Simulation summary

## rhombohedral LiInCl4 (lithium indium chloride) (R-3m), at 2 GPa
PBEsol results
average volume per atom: 21.0 Å³ per atom